Calculations on the metal atom (of those within 4 Å) whose 1s level changes most at an O vacancy (charge +2) in amorphous indium gallium zinc oxide with an atomic ratio of In:Ga:Zn = 1:4:1 with LAK ΔSCF on r2SCAN geometries (remark: not checked against measurements; a learned potential made the glass; without the cell's charged background, about 0.2 eV higher per unit of positive charge; most sites include a lasting rearrangement of the glass) yield a core-level Zn 2p binding-energy shift (relative to its element's mean in the defect-free film, lowest of 8 sites where that is Zn) of -0.18 eV and a core-level Zn 2p binding-energy shift (relative to its element's mean in the defect-free film, highest of 8 sites where that is Zn) of 1.04 eV.